Q: What does DFT (PBEsol) give for AgCuHgSnTe4 [C2, No. 5]?
A: The energy of mixing from Cu2HgSnTe4 and Ag2HgSnTe4 in the I-42m structure is -2.442 meV/atom.